{"compound": "reduced-density amorphous InGaZnO₄ (ρ = 4.75 g cm⁻³)", "system": "O atom (bonded to 1 In and 2 Ga; 2.92 Å from the defect) at interstitial H (charge -1; as H on metal; nearest metals Zn at 1.7 Å, In at 2.1 Å, Zn at 2.9 Å, In at 2.9 Å and Ga at 3.3 Å)", "method": "LAK on r²SCAN geometries", "remark": "such values missed their lab check; a learned potential made the glass; usually not the lowest form at this charge", "C_Q(¹⁷O) [MHz]": 4.83}